First-principles data

Task: estimate the HISS result for interstitial H next to interstitial N in monoclinic HfO2 (P21/c) (net spin 1 μB at charge +1 and 0 μB at charge 0, in a metastable form at charge 0) (remark: one charge is never the lowest (negative U)).
Answer: mass-weighted displacement ΔQ between the charge states (+1/0) 2.97 amu^½ Å and largest displacement of an atom between the charge states (+1/0) 0.26 Å